With r2SCAN+rVV10, we obtain for a free-standing (100) film of 6 cation layers cut from rutile (P42/mnm) TiO2 (2×2 cell, with 1 NH3 taken up on each face per 54 Å² cell) (remark: not checked against measurements) a surface stress f along the 5.90 Å cell axis (f > 0 for tension) of 1.61 N/m, a surface stress f⊥ (perpendicular to the 5.90 Å cell edge, positive for tension) of -1.28 N/m and an absolute off-diagonal component of the surface stress tensor, with one axis along the 5.90 Å cell edge of 0.00 N/m.